Mg1 Se1 Te2 Zn2 [Imm2]
functional: r²SCAN
static εr: 9